Simulation summary

compound, case, functional, remark, net unpaired spin on all gold atoms combined [electrons], net unpaired spin on all selenium atoms combined [electrons], net unpaired spin on all silicon atoms combined [electrons]
Si, "Se_Si-Au_Si complex, charge +1, spin 1, about C3v symmetry", PBEsol on HSE06 geometries, the ground state is unsure, 0.31, 0.02, 1.67